[PBE] CdCu₂ [I4/mmm], (110) surface plane, thickness t = 4.4 Å: vacuum work function = 4.05 eV
[r2SCAN] Zr₈CN₇ [P-1]: electronic density of states near the Fermi level (within about 0.4 eV) = 0.299 states/eV per atom
[r2SCAN+D3(BJ)] LuH2, (111) film, about 14 Å thick, with I for the outermost H: vacuum work function = 3.50 eV
[TPSS] ZrVTe8 [P422] (remark: doubtful: it includes the strain energy of another functional's geometry): formation enthalpy = -0.40 eV atom⁻¹